DFT results

crystal & space group & system & theory & remark & formation energy [eV] \\
\hline
NbW6Mo & P4/mmm & neutral W-site vacancy (site 2 of 3), pure-element reservoirs, 32-atom supercell & N12 & doubtful: it includes the strain energy of another functional's geometry & 4.81 \\